Calculated properties

Within r²SCAN+rVV10, ScGaTe2Se (space group P-3) is found to have a density of 5.21 g/cc, a ΔE vs. competing phases of 56 meV atom⁻¹ and an E_coh of 4.03 eV/atom.
Within r²SCAN+rVV10, the (001) surface plane of B14Se5 (space group P21/m) is found to have a workfunction of 5.84 eV.
Within r²SCAN+U+rVV10, Ni3Ti5Cl24 (space group P-31m) is found to have a ΔHf of -1.53 eV/atom.
Within r²SCAN+rVV10, Pr2Cd3Sb4 (space group Cm) (no spin) is found to have a ΔHf of -0.67 eV/atom.